| compound | space group | functional | electron band mass [m0] |
|---|---|---|---|
| K1 O3 Rb1 Ti1 | #11 | r2SCAN meta-GGA | 2.50 |
| Ca3P3N7 | P2/c | r2SCAN meta-GGA | 1.40 |
| Ce2 Na2 Se6 U1 | #12 | r2SCAN+rVV10 | 11.00 |
| rhodium sesquioxide(III) | - | r2SCAN meta-GGA | 1.60 |
| RbLiF2 | C2/c | r2SCAN meta-GGA | 0.56 |
| RbYSe4 | P4/nbm | r2SCAN+rVV10 | 0.51 |
| rubidium hexafluorobismuthate (RbBiF6) | #132 | r2SCAN meta-GGA | 1.60 |
| Br2 Cl1 Cs1 Pb1 | #63 | r2SCAN+rVV10 | 0.72 |
| B1 Bi3 S6 | #36 | r2SCAN meta-GGA | 0.37 |
| H7 O9 P3 Rb2 | #2 | r2SCAN meta-GGA | 2.20 |
| C6H16Cl6N4O4Re | #2 | r2SCAN+rVV10 | 9.70 |
| Br5 Sb1 Sr4 | #71 | r2SCAN+rVV10 | 0.43 |
| C4 Ca1 Mn3 O12 | #155 | r2SCAN+U | 1.60 |
| InGa2As3 | Cc | r2SCAN+rVV10 | 0.05 |
| Er1 Ho1 O2 S1 | #156 | r2SCAN meta-GGA | 0.67 |
| SrSnO3 | P4/mbm | r2SCAN meta-GGA | 0.29 |